Computed values

We ran DFT-HSE06 on H_i near the interface between amorphous SiO2 and β-Ga2O3(010) (1.6 Å into the amorphous SiO2 from interface 2, bonded to 1 O at charge +1, bonded to 1 Ga at charge -1) (remark: one site in one model; includes a wider rearrangement of the stack; the H stays a proton, with its electrons on the stack's own atoms; its depth differs with its charge; this method missed its lab check) and found that its U_eff = E(q+1) + E(q−1) − 2E(q) at q = 0 is -2.02 eV.

When Zn substituting for Si near the a-SiO2/a-InGaZnO4 interface (5.7 Å into the amorphous SiO2 from interface 2, at a site bonded to 4 O) is calculated with HISS (remark: one site in one model; includes a wider rearrangement of the stack; involves a charge at which the stack's own anions bond to each other; the same calculation in HSE06 missed its lab check), the U_eff = E(q+1) + E(q−1) − 2E(q) at q = -1 is -0.28 eV.

When H_i near SiO2 on polar-face 4H-SiC (model 3) (4.9 Å into the 4H-SiC from interface 1, the Si face, (0001), of 4H-SiC against SiO2, bonded to 1 C + 1 Si at charge +1, bonded to 3 Si at charge -1) is calculated with DFT-r2SCAN (remark: one site in one model; the same calculation in HSE06 missed its lab check), the U_eff = E(q+1) + E(q−1) − 2E(q) at q = 0 is -1.04 eV.

When extra Ag atom at an interstitial site near the amorphous Al2O3/amorphous InGaZn4O7 interface (0.1 Å into the amorphous InGaZn4O7 from interface 1, bonded to 4 O at charge +3, bonded to 4 O + 1 Zn at charge +1) is calculated with DFT-HSE06 (remark: one site in one model; includes a wider rearrangement of the stack; the defect moves or rebonds away from this site; not converged with the cell's size; its depth differs with its charge), the U_eff = E(q+1) + E(q−1) − 2E(q) at q = +2 is 0.36 eV.

We ran TASK on a V_Ge center in the near-interface region of SiO2-on-Si0.5Ge0.5(001) with Si0.5Ge0.5 strained in plane to Si (3.7 Å into the Si0.5Ge0.5 from interface 1, at a site bonded to 1 Ge + 3 Si) (remark: one site in one model; the same calculation in HSE06 missed its lab check) and found that its U_eff = E(q+1) + E(q−1) − 2E(q) at q = -1 is 0.15 eV.

When In substituting for Hf near the a-HfO2/a-In3GaZn2O8 interface (1.2 Å into the amorphous HfO2 from interface 2, at a site bonded to 6 O) is calculated with TASK (remark: one site in one model; involves a charge at which the stack's own anions bond to each other; the same calculation in HSE06 missed its lab check), the U_eff = E(q+1) + E(q−1) − 2E(q) at q = 0 is -0.29 eV.

When V_N defect in the interface region of Si2N2O on Si(001) (1.4 Å into the amorphous Si2N2O from interface 1, at a site bonded to 3 Si) is calculated with DFT-r2SCAN (remark: one site in one model; includes a wider rearrangement of the stack; the same calculation in HSE06 missed its lab check), the U_eff = E(q+1) + E(q−1) − 2E(q) at q = 0 is -0.70 eV.

We ran HISS on a Ga vacancy near the interface of HfO2 on GaN(0001) (4.2 Å into the GaN from interface 2, the N face, (000-1), of GaN against HfO2, at a site bonded to 4 N) (remark: one site in one model; the defect moves or rebonds away from this site; includes a wider rearrangement of the stack; not converged with the cell's size; the same calculation in HSE06 missed its lab check) and found that its U_eff = E(q+1) + E(q−1) − 2E(q) at q = +3 is 0.99 eV.